Q: What does DFT (r2SCAN) give for 2H-AlP (-1% biaxial strain in the (0001) plane)?
A: The lowest optical phonon at the zone centre (negative if imaginary) is 112.7 cm⁻¹.

Task: estimate the DFT (PBE) result for zinc-blende FeN (space group F-43m) (+2.4% biaxial strain in the (001) plane, other dimensions held).
Answer: calculated band gap 0.00 eV

Q: What does rev-vdW-DF2 give for ordered W0.25Mo0.75Se2 (space group #25) (+1.5% uniaxial strain along [100])?
A: The longest distance from Mo to its first shell of neighbours is 2.549 Å and the mean transverse strain is -0.305 %.

Q: What does GFN1-xTB (tight binding) give for ordered Ge0.125Si0.875 (space group #146) (-0.5% biaxial strain in the (0001) plane)?
A: The density of states within about 0.2 eV of the Fermi level is 0.124 states/eV per atom, the energy relative to the unstrained cell is 0.493 meV/atom and the mean in-plane stress, positive in tension is -0.677 GPa.

Task: estimate the BLYP+U result for Li2TaNbO6 (space group P4/m) (remark: doubtful).
Answer: mean electron mass 0.48 m_e

Q: What does DFT (r2SCAN) give for LaPdAl3 (space group #107) (remark: without LO-TO splitting)?
A: The top optical phonon is 318 cm-1.

Task: estimate the MACE-MPA-0 (machine-learned potential) result for Nb2Cd3As4 (space group P-43m).
Answer: energy of formation 0.00 eV/atom

Task: estimate the DFT (PBE) result for GeSi5 (space group I-4m2) (-0.75% biaxial strain in the (001) plane).
Answer: lattice constant a 3.875 Å, lattice constant c 16.64 Å, density 2.832 g/cm³, mean distance to the nearest neighbour 2.375 Å, shortest distance from Si to its first shell of neighbours 2.368 Å and longest distance from Si to its first shell of neighbours 2.408 Å

Q: What does DFT (PBEsol) give for Ba2MgCl4I2 (space group #139) (at 2 GPa)?
A: The calculated smallest direct gap is 3.586 eV.

Q: What does PW91 give for ordered Ge0.5Si0.5C (space group #156) (on the lattice of SnSiC2)?
A: The calculated band gap is 1.49 eV.

Task: estimate the DFT (PBE) result for TmTb2Ni3Ga8 (space group #71).
Answer: lattice constant a 4.169 Å, lattice constant b 9.662 Å and lattice constant c 11.98 Å

Task: estimate the DFT (PBE) result for HfW2TiSi4 (space group #6) (-1% biaxial strain in the (001) plane).
Answer: density of states within about 0.2 eV of the Fermi level 0.380 states/eV per atom